Computed values

CdCu2Se3SiTe (space group Cm, No. 8), at 0.5 gigapascals by PBEsol -> volume per atom 23.1 Å³/atom
InS6Sc3 (space group Cmc2_1, No. 36) by PET-MAD-S 1.6 (machine-learned potential) -> B0 69 GPa